DFT results

Q: What does r2SCAN on r2SCAN+rVV10 geometries give for a freestanding Hf₀.₅Zr₀.₅O₂ membrane with (101) faces and 5 cation layers, derived from the tetragonal P42/nmc polymorph (Miller indices referred to a 3.6 × 3.6 × 5.2 Å cell, alternating Hf and Zr planes, 4 H₂O adsorbed per 45 Å² cell on each surface) (remark: not checked against measurements)?
A: The E_rel of the parent crystal (reference: bulk monoclinic P21/c) is 114.1 meV per cation.

Q: What does PBEsol on r2SCAN+rVV10 geometries give for a freestanding ZrO₂ membrane with (011) faces and 8 cation layers, derived from the polar oIII polymorph (Pca2_1) (polar axis along c, 1 HF adsorbed on each surface per 38 Å² cell) (remark: not checked against measurements)?
A: The E_rel of the parent crystal (reference: bulk monoclinic P21/c) is 52.3 meV per cation.

Q: What does one-shot HSE06 on r2SCAN+rVV10 orbitals and geometries give for a free-standing (001) film of 2 cation layers cut from tetragonal (P42/nmc) HfO2 (indexed on a 3.6 × 3.6 × 5.2 Å cell, with 2 × (O replaced by 2 F) on each face per 25 Å² cell) (remark: not checked against measurements)?
A: The E_rel of the parent crystal (reference: bulk monoclinic P21/c) is 155.5 meV per cation.